DFT results

| Crystal | Symmetry | System | Method | Remark | Result |
|---|---|---|---|---|---|
| a free-standing (210) film of 8 cation layers cut from antipolar orthorhombic (Pbca) HfO2 | - | indexed on a 10.0 × 5.2 × 5.0 Å cell, bare | PBEsol on r2SCAN+rVV10 geometries | not checked against measurements | E<sub>surf</sub> (mean of both faces) 1.66 J/m^2; energy with respect to the bulk monoclinic (P21/c) phase 514.4 meV per cation; parent-crystal ΔE vs. bulk monoclinic (P21/c) 42.3 meV per cation; size of the vacuum-level shift from one face to the other 0.00 eV |
| free-standing (101) slab of tetragonal (P42/nmc) Hf<sub>0.5</sub>Zr<sub>0.5</sub>O<sub>2</sub> with 5 cation layers | - | indexed on a 3.6 × 3.6 × 5.2 Å cell, Hf and Zr in alternate planes, bare | r2SCAN+rVV10 | not checked against measurements | E<sub>surf</sub> (mean of both faces) 1.51 J/m^2; energy with respect to the bulk monoclinic (P21/c) phase 519.0 meV per cation; parent-crystal ΔE vs. bulk monoclinic (P21/c) 94.9 meV per cation; size of the vacuum-level shift from one face to the other 0.02 eV |
| free-standing (101) slab of tetragonal (P42/nmc) ZrO<sub>2</sub> with 5 cation layers | - | indexed on a 3.6 × 3.6 × 5.2 Å cell, in-plane lattice relaxed, with areas as cut, bare | r2SCAN+rVV10 | not checked against measurements | E<sub>surf</sub> (mean of both faces) 1.32 J/m^2; energy with respect to the bulk monoclinic (P21/c) phase 434.9 meV per cation; parent-crystal ΔE vs. bulk monoclinic (P21/c) 60.9 meV per cation; size of the vacuum-level shift from one face to the other 0.00 eV |
| free-standing α-Al<sub>2</sub>O<sub>3</sub>(01-12) slab (corundum, R-3c) with 8 cation layers | - | indexed on a 4.8 × 4.8 × 13.0 Å cell, at +2% biaxial strain, bare | LDA on r2SCAN+rVV10 geometries | not checked against measurements | E<sub>surf</sub> (mean of both faces, relative to the equally strained crystal) 1.99 J/m^2; energy relative to the bulk α (corundum, R-3c) phase without strain 423.0 meV per cation; energy of the equally strained crystal that it was cut from relative to the bulk α (corundum, R-3c) phase without strain 30.8 meV per cation; size of the vacuum-level shift from one face to the other 0.00 eV |
| freestanding SnO<sub>2</sub> thin film with (110) surfaces and 4 cation layers derived from the orthorhombic α-PbO<sub>2</sub>-type structure (Pbcn) | - | indexed on a 4.7 × 5.7 × 5.2 Å cell, bare | LDA on r2SCAN+rVV10 geometries | not checked against measurements | E<sub>surf</sub> (mean of both faces) 1.53 J/m^2; relative energy with respect to the bulk rutile phase (P42/mnm) 500.1 meV per cation; excess energy of the underlying bulk polymorph over bulk rutile (P42/mnm) 36.8 meV per cation; size of the vacuum-level shift from one face to the other 0.00 eV |
| PtSi | Pnma | (201) surface, outer planes as cut: Pt/Si/Pt/Pt at depths of 0.0/0.2/0.3/1.3 Å, axes: 5.7 × 3.6 × 6.0 Å | r2SCAN+rVV10//rev-vdW-DF2 | not checked against measurements | E<sub>surf</sub> (at mid-range chemical potentials) 2.17 J/m^2 |
| Rh | Fm-3m | (11 -1 1) surface, unreconstructed, vicinal to (100) | r2SCAN+rVV10 on rescaled PBEsol geometries | not checked against measurements | E<sub>surf</sub> 3.08 J/m^2 |
| freestanding anatase-phase (I41/amd) TiO<sub>2</sub> nanosheet with (101) faces and 2 cation layers | - | bare | LDA on r2SCAN+rVV10 geometries | not checked against measurements | E<sub>surf</sub> (mean of both faces) 0.71 J/m^2; size of the vacuum-level shift from one face to the other 0.00 eV |
| hexagonal VSi<sub>2</sub> (vanadium disilicide) | P6<sub>2</sub>22, #180 | (11-21) face, outer planes as cut: VSi2/Si/VSi/VSi2 at depths of 0.0/0.3/0.4/1.8 Å | RPBE//rev-vdW-DF2 | not checked against measurements | E<sub>surf</sub> 2.33 J/m^2 |
| unsupported w-ZnO(10-10) film (P6_3mc, 6 cation layers) | - | at -2% biaxial strain, bare | one-shot HSE06 on r2SCAN+rVV10 orbitals and geometries | not checked against measurements | E<sub>surf</sub> (mean of both faces, relative to the equally strained crystal) 1.11 J/m^2; energy relative to the bulk wurtzite (P63mc) phase without strain 205.0 meV per cation; energy of the equally strained crystal that it was cut from relative to the bulk wurtzite (P63mc) phase without strain 17.9 meV per cation |
| cubic CoSi<sub>2</sub> (cobalt disilicide) | Fm-3m, #225 | (331) face, outer planes as cut: Si/Si/Co/Si at depths of 0.0/0.6/0.9/1.2 Å | RPBE//rev-vdW-DF2 | not checked against measurements | E<sub>surf</sub> (at mid-range chemical potentials) 1.67 J/m^2 |
| hexagonal Ti<sub>5</sub>Si<sub>3</sub> (pentatitanium trisilicide) | P6<sub>3</sub>/mcm, #193 | (10-11) face, outer planes as cut: Ti2/Si/Ti/TiSi at depths of 0.0/0.6/0.7/1.0 Å | r2SCAN+rVV10//rev-vdW-DF2 | not checked against measurements | E<sub>surf</sub> (at mid-range chemical potentials) 2.46 J/m^2 |
| free-standing (01-11) film of 8 cation layers cut from hexagonal (P-3m1) La2O3 | - | indexed on a 3.9 × 3.9 × 6.1 Å cell, bare | r2SCAN on r2SCAN+rVV10 geometries | not checked against measurements | E<sub>surf</sub> (mean of both faces) 0.75 J/m^2; energy relative to the bulk hexagonal (P-3m1) phase 160.1 meV per cation; size of the vacuum-level shift from one face to the other 0.00 eV |
| a free-standing (111) film of 5 cation layers cut from cubic (fluorite, Fm-3m) CeO2 | - | with 3 H2O taken up on each face per 51 Å² cell | PBEsol on r2SCAN+rVV10 geometries | the same calculation in r2SCAN+rVV10 missed its lab check | E<sub>surf</sub> (mean of both faces, relative to the crystal and free H2O at 0 K) 0.18 J/m^2; adsorption energy per H<sub>2</sub>O relative to the bare film (negative if favorable) -0.683 eV |
| orthorhombic Ni<sub>2</sub>Si (dinickel silicide) | Pnma, #62 | (111) face, outer planes as cut: Ni/Ni/Si/Si at depths of 0.0/0.2/0.7/0.9 Å, axes: 5.0 × 3.7 × 7.0 Å | r2SCAN+rVV10//rev-vdW-DF2 | not checked against measurements | E<sub>surf</sub> (at mid-range chemical potentials) 2.45 J/m^2 |
| isolated AlN(110) slab of 16 cation planes built from the B1 (Fm-3m) phase | - | bare | r2SCAN on r2SCAN+rVV10 geometries | not checked against measurements | E<sub>surf</sub> (mean of both faces) 3.55 J/m^2; E<sub>rel</sub> (ref. bulk WZ, P63mc) 648.9 meV per cation; energy of the crystal that it was cut from relative to the bulk wurtzite (P63mc) phase 331.0 meV per cation; size of the vacuum-level shift from one face to the other 0.00 eV |